{"formula": "CrZnAl2", "sg": "I-4m2, tetragonal", "case": "at the lattice parameters of WZnAl2", "xc": "r2SCAN", "near-Fermi-level density of states (DOS, window half-width ≈ 0.2 eV) [states/eV per atom]": 0.379, "Fermi velocity averaged over the Fermi surface [10⁵ m/s]": 6.861, "DOS spin polarization near E_F [%]": -27.40, "largest atomic spin magnetic moment [μB]": 2.820}
{"formula": "ζ′-Au5Sn", "case": "at 15 GPa", "xc": "r2SCAN+rVV10", "near-Fermi-level density of states (DOS, window half-width ≈ 0.2 eV) [states/eV per atom]": 0.237}
{"formula": "MoAgGa2", "sg": "P4/mmm", "xc": "LDA", "near-Fermi-level density of states (DOS, window half-width ≈ 0.2 eV) [states/eV per atom]": 0.537}
{"formula": "Sc3Ni2Zn", "sg": "P4/mmm, tetragonal", "xc": "BLYP", "near-Fermi-level density of states (DOS, window half-width ≈ 0.2 eV) [states/eV per atom]": 0.774}
{"formula": "Au2AgSn3In2", "sg": "C222", "case": "on the lattice of Au2Ni3AgIn2", "xc": "HSE06", "near-Fermi-level density of states (DOS, window half-width ≈ 0.2 eV) [states/eV per atom]": 0.302}
{"formula": "Ba2Cu3Se5", "sg": "Cmmm, orthorhombic", "xc": "vdW-DF-cx", "near-Fermi-level density of states (DOS, window half-width ≈ 0.2 eV) [states/eV per atom]": 0.420}
{"formula": "Sc2MoAl5", "sg": "I4mm, tetragonal", "case": "at the lattice parameters of Sc2MoGa5", "xc": "HSE06", "near-Fermi-level density of states (DOS, window half-width ≈ 0.2 eV) [states/eV per atom]": 0.342}
{"formula": "V3Nb", "sg": "P4/mmm", "case": "on the lattice of V3W", "xc": "PBEsol", "near-Fermi-level density of states (DOS, window half-width ≈ 0.2 eV) [states/eV per atom]": 1.671, "Fermi velocity averaged over the Fermi surface [10⁵ m/s]": 3.621, "isotropically averaged Drude plasma energy [eV]": 7.801, "Drude plasma frequency for light polarized in the basal plane [eV]": 7.723, "c-axis unscreened plasma energy [eV]": 7.954, "ρ_0λ averaged over transport directions [10⁻¹⁶ Ω m²]": 3.780}
{"formula": "Sn2PbSi", "sg": "P-6m2", "xc": "TM", "remark": "doubtful: the cell isn't fully relaxed", "near-Fermi-level density of states (DOS, window half-width ≈ 0.2 eV) [states/eV per atom]": 0.231}
{"formula": "Cd3S2Se", "sg": "Immm", "case": "at 1 GPa", "xc": "WC", "near-Fermi-level density of states (DOS, window half-width ≈ 0.2 eV) [states/eV per atom]": 0.187}
{"formula": "B2 cobalt aluminide", "sg": "Pm-3m, cubic", "case": "+3% biaxial strain in (111), no Poisson relaxation", "xc": "AM05", "near-Fermi-level density of states (DOS, window half-width ≈ 0.2 eV) [states/eV per atom]": 0.566, "Fermi velocity averaged over the Fermi surface [10⁵ m/s]": 2.870, "strain energy per atom [meV/atom]": 28.47, "direction-averaged in-plane stress σ_ip (positive for tension) [GPa]": 12.65}
{"formula": "MoPt2-type WPt2", "xc": "PBEsol+SOC", "near-Fermi-level density of states (DOS, window half-width ≈ 0.2 eV) [states/eV per atom]": 0.561, "Fermi velocity averaged over the Fermi surface [10⁵ m/s]": 5.288}